Compound	System	Functional	Remark	Result
Al(CH3)3 adsorbed on Mo(110) precovered with 8.0 Cl per nm²	1.12 nm² cell	r2SCAN+rVV10//rev-vdW-DF2	the same calculation in rev-vdW-DF2 missed its lab check on clean surfaces	E_ads (negative if bound) -0.55 eV
N adsorbed on Si(111):F, one F per top Si atom	coverage of 0.87 nm⁻²	RPBE-D3//r2SCAN+rVV10	not checked against measurements; an idealized termination	adsorption energy E_ads (negative = exothermic) -4.06 eV; E_ads (vs. ½ N2) 1.00 eV
Ni(acac)2 adsorbed on Al/Ni-terminated NiAl(110) precovered with 1.8 CH3CH(CH2)CH3 per nm²	1.64 nm² cell, acac: acetylacetonate	RPBE//rev-vdW-DF2	the same calculation in rev-vdW-DF2 missed its lab check on clean surfaces	E_ads (negative if bound) 0.43 eV; ΔE_ads relative to the clean surface (positive = weaker adsorption) 0.37 eV
HCOOH on C2H5-precovered Ru(10-15) (5.9 C2H5/nm²)	slab area 1.35 × 10⁻¹⁴ cm² per cell	optB88-vdW//rev-vdW-DF2	the same calculation in rev-vdW-DF2 missed its lab check on clean surfaces; the layer rearranges into a higher form than its reference, and a lower one may exist; the layer has a lower arrangement that the search missed; the search may have missed a lower arrangement of the layer	E_ads (negative if bound) -0.48 eV
SiH3Cl on Ni/Si-terminated NiSi(111) with 1.7 preadsorbed CH2CHCH2 per nm²	slab area 1.16 × 10⁻¹⁴ cm² per cell	rev-vdW-DF2	this method missed its lab check on clean surfaces	E_ads (negative if bound) -0.51 eV
XeF2* on rutile SnO2(110) fluorinated with 4.7 on-top and 4.7 bridging F per nm²	molecular adsorbate, areal density 0.78 nm⁻²	RPBE-D3//r2SCAN+rVV10	not checked against measurements; depends on the slab's thickness	adsorption energy E_ads (negative = exothermic) -0.24 eV
Mo(CO)6 on aminated monoclinic HfO2(001) bearing 3.8 nm⁻² bridging NH2 and 3.8 nm⁻² bridging OH	molecular adsorbate, areal density 0.95 nm⁻²	RPA@PBEsol//r2SCAN+rVV10	not checked against measurements; the surface is metastable, as it has a lower form	adsorption energy E_ads (negative = exothermic) -0.49 eV
Ru(chd)(CO)3 adsorbed on Ru/Si-terminated CsCl-type RuSi(110)	chd: 1,3-cyclohexadiene	optB88-vdW//rev-vdW-DF2	the same calculation in rev-vdW-DF2 missed its lab check	E_ads (negative if bound) -1.84 eV; formation energy relative to Ru(s), CH4(g), H2O(g) and H2(g) 9.85 eV
bare InAs(110) with adsorbed ethanol	molecular adsorbate, areal density 0.64 nm⁻²	ωB97M-V//r2SCAN+rVV10	the same calculation in r2SCAN+rVV10 missed its lab check	adsorption energy E_ads (negative = exothermic) -1.01 eV
SiH3N(CH3)2 on CoSi2(111), Si termination, precovered with 4.0 (Cp) per nm²	slab area 1.49 × 10⁻¹⁴ cm² per cell	optB88-vdW//rev-vdW-DF2	the same calculation in rev-vdW-DF2 missed its lab check on clean surfaces; an adsorbed state may be short-lived; the layer has a lower arrangement that the search missed	E_ads (negative if bound) -0.69 eV
SiH4 adsorbed on the CH3-precovered Si-terminated NbSi2(10-12) surface (7.8 CH3/nm²)	slab area 1.53 × 10⁻¹⁴ cm² per cell	RPBE//rev-vdW-DF2	the same calculation in rev-vdW-DF2 missed its lab check on clean surfaces; the surface itself rearranges; the layer rearranges into a higher form than its reference, and a lower one may exist; may include a further rebuilding of the surface	E_ads (negative if bound) 0.62 eV
SiH3(NiPr2) on GaN(0001) where each top Ga atom carries either OH (three in four) or H2O (one in four)	molecular adsorbate, areal density 0.95 nm⁻²	HSE06-D3//r2SCAN+rVV10	not checked against measurements; the slab has an unscreened polarization field; the surface is metastable, as it has a lower form	adsorption energy E_ads (negative = exothermic) -0.58 eV
Zr(NMe2)4 adsorbed on hydroxylated wurtzite ZnO(0001), with 5.6 bridging OH per nm²	molecular adsorbate, areal density 0.92 nm⁻²	HSE06-D3//r2SCAN+rVV10	not checked against measurements; the slab has an unscreened polarization field; a bond of the surface opens	adsorption energy E_ads (negative = exothermic) -3.29 eV